Computed values

| formula | space group | system | functional | remark | result |
|---|---|---|---|---|---|
| Ag | Fm-3m | adsorbed atomic S on the (111) surface, unreconstructed, with the A step (close-packed, with a square microfacet), on the vicinal (557) surface with terraces 14.1 Å wide, one S per 8.6 Å of step, with S in the terrace's middle, in an hcp hollow, bonded to 3 Ag of the terrace | r2SCAN+rVV10 on rescaled PBEsol geometries | not checked against measurements; sensitive to the k-mesh | ΔE vs. lowest-energy terrace site 0.15 eV |
| gas-phase cleavage of the parent ion FeCl2(CO)2⁺ into the fragment ion FeCl(CO)2⁺ and atomic Cl | - | - | ωB97M-V//ωB97X-D3(BJ) | not checked against measurements; a ground state's spin is unsure | ΔE_diss(0 K) 2.01 eV |
| the gas-phase dissociation MoOS⁻ → MoS⁻ + O | - | - | ωB97M-V//ωB97X-D3(BJ) | not checked against measurements | ΔE_diss(0 K) 7.04 eV |
| amorphous InGaZnO4 | - | Zn atom (bonded to 4 O and 1 H; to 5 O without the defect; 2.18 Å from the defect) at an O vacancy holding two H (charge 0; as two H on metals; the missing O was bonded to 1 In, 1 Ga and 1 Zn; nearest metals Ga at 1.9 Å, Zn at 2.3 Å, In at 2.5 Å, Ga at 2.8 Å and Ga at 3.1 Å) | r2SCAN | such values missed their lab check; a learned potential made the glass; includes a lasting rearrangement of the glass | ⁶⁷Zn quadrupole coupling C_Q (eQV_zz/h) -29.6 MHz; quadrupole asymmetry parameter η 0.22 |
| α-cristobalite SiO2(101) slab bearing 4.9 single silanols (≡Si-OH) per square nanometer of surface | - | band of the torsion of OH bonded to Si (one mode per cell) at the reacting site after the step O-H* + Mo(NtBu)2(NMe2)2 → O-Mo(NtBu)2(NMe2)* + HNMe2, 1.6 nm² supercell | PBEsol | not checked against measurements; the product may have lower forms | integrated IR absorption intensity per cell, polarised along the surface normal 17 km/mol |
| H atom loss from gaseous C2H3Cl to form CH2CCl | - | parent molecule: chloroethylene | B2GP-PLYP-D3(BJ)//ωB97X-D3(BJ) | not checked against measurements | dissociation energy at 0 K 4.56 eV |
| W_Ru defect 4.2 Å below the Ru(0001) surface | - | - | BEEF-vdW on rescaled rev-vdW-DF2 geometries | the same calculation in rev-vdW-DF2 missed its lab check on pure metals | substitution energy E_sub (W on the Ru site, elemental solid reference states) -0.20 eV |
| reaction TiCpCl3(g) + 9/2 [AlH(CH3)2]2(g) → TiAl(s) + AlCp(g) + 6 Al(CH3)3(g) + AlCl3(g) + 9/2 H2(g) | - | - | ωB97M-V with measured sublimation enthalpies and rev-vdW-DF2's formation energy of the solid | this method missed its lab check | ΔH_r at 298 K 3.35 eV |
| gas-phase reaction TaF5(py) → TaF5 + pyridine | - | py: pyridine | a collision-limit estimate on CCSD(T)//PBE0-D3(BJ) | not checked against measurements | upper bound on log10(k∞/s⁻¹) at 200 °C 2.5; upper bound on log10(k∞/s⁻¹) at 300 °C 5.2; upper bound on log10(k∞/s⁻¹) at 400 °C 7.2 |
| hydroxylated h-La2O3(0001) (rearranged, surface OH) after OH → F substitution at 5.0 nm⁻² | - | reaction OH(surface) + 1/2 F2(g) → F(surface) + 1/2 O2(g) + 1/2 H2(g), surface unit cell of 1.20 nm² | rev-vdW-DF2//r2SCAN+rVV10 | not checked against measurements | average reaction energy from zero to this coverage -1.11 eV |
| CaRh2Si2 | #139 | crystal structure from r2SCAN | LAK + Boltzmann transport with a constant relaxation time | the same calculation in r2SCAN missed its lab check on Hall coefficients for a constant mean free path; the mean Hall coefficient's sign depends on the scattering that is assumed | ordinary Hall coefficient R_0 at 295 K in a weak field parallel to a (negative for electron-like carriers) 3.35 ×10⁻¹⁰ m³/C; 295 K low-field ordinary Hall coefficient (B along c, electrons negative, holes positive) 0.056 ×10⁻¹⁰ m³/C; low-field ordinary Hall constant at 295 K, averaged over field directions (positive if hole-like) 2.25 ×10⁻¹⁰ m³/C |
| the reactant complex of the gas-phase abstraction MoHCp(CO)3 + OH → MoCp(CO)3 + H2O | - | doublet | PBE0-D3(BJ)//ωB97X-D3(BJ) | not checked against measurements | relative enthalpy at 298 K (vs. separated reactants) -43.4 kJ mol⁻¹ |